| Crystal | System | Functional | Remark | Result |
|---|---|---|---|---|
| W (110), bare | reaction Mo(CO)6 → Mo(CO)5* + CO* at a full inhibitor layer of ethanol (bound by EtOH → C2H5O* + ½ H2; 6.7 per nm²), less one molecule per cell,, 1.48 nm² slab cell, gas phase at 10 Pa | transition-state theory on r2SCAN+rVV10 | not checked against measurements; from a constrained structure, not a true saddle; other bonds change too; the inhibitors move aside, over an unknown barrier; the reference layer relaxed to a lower form; the top may be a constrained point on the way into the layer; with estimated vibrations | lg(k_rev/s⁻¹), T = 250 °C -20.3 |
| Si(100)-2×1 saturated with one OH and one H per dimer (OH groups aligned on one side of the row) | band of the O-H stretch of OH bonded to Si (one mode per cell) at the reacting site after the step O-H* + HfCl4 → O-HfCl3* + HCl, A_cell = 1.2 nm² | rev-vdW-DF2 | not checked against measurements; the product may have lower forms | infrared band strength per cell for out-of-plane polarisation 21 km/mol |
| a-InGaZnO4 model prepared by cooling at 270 K/ps | O atom (of a hydroxyl; neighbours Ga at 1.93 Å (which has 4 O), Zn at 2.00 Å (4 O), Ga at 2.29 Å (5 O); H at 0.968 Å; 0.97 Å from the defect) at interstitial H (charge +1; as a hydroxyl; nearest metals Ga at 2.5 Å, Zn at 2.5 Å, Ga at 2.7 Å, Ga at 3.4 Å and In at 3.4 Å) | LAK ΔSCF on r2SCAN geometries | a learned potential made the glass; without the cell's charged background, about 0.2 eV higher per unit of positive charge | ΔE_B(O 1s) with respect to the pristine-film O average 2.58 eV |
| O vacancy near the SiO2/4H-SiC(11-20) interface | 0.6 Å into the amorphous SiO2 from interface 2, at a site bonded to 1 C + 1 Si, Fermi level at the VBM of 4H-SiC, against O2 molecules | HISS | one site in one model; not checked against measurements | defect formation energy E_f for q = +2 2.16 eV; defect formation energy E_f for q = +1 1.81 eV; defect formation energy E_f for q = 0 3.40 eV |